DFT results

| Crystal | System | Theory | Remark | Result |
|---|---|---|---|---|
| Fe on Ga's site near the interface of amorphous SiO2 on amorphous InGaZnO4 (model 2) | d_int = 4.1 Å (in a-InGaZnO4, from interface #1) | HISS | one site in one model; the glass itself may hold the carrier; includes a wider rearrangement of the stack; an unsure charge correction | transition level above valence band of amorphous InGaZnO4 (+2/+1) 0.99 eV; transition level above valence band of amorphous InGaZnO4 (+1/0) 0.90 eV |
| near-interface C_O plus H in an a-Al2O3/a-InGaZnO4 stack | d_int = 6.3 Å (in a-InGaZnO4, from interface #2) | r2SCAN | one site in one model; one charge is only metastable; the glass itself may hold the carrier; the passivant doesn't stay bonded at the defect; the defect moves or rebonds away from this site; includes a wider rearrangement of the stack; an unsure charge correction; its depth differs with its charge; the same calculation in HSE06 missed its lab check | transition level above valence band of amorphous InGaZnO4 (+7/+1) 2.45 eV |
| C substituting for O near the a-HfO2/a-InGaZnO4 interface | d_int = 3.7 Å (in a-InGaZnO4, from interface #2) | r2SCAN | one site in one model; one charge is only metastable; the glass itself may hold the carrier; includes a wider rearrangement of the stack; an unsure charge correction; the same calculation in HSE06 missed its lab check | transition level above valence band of amorphous InGaZnO4 (+6/+4) 1.70 eV |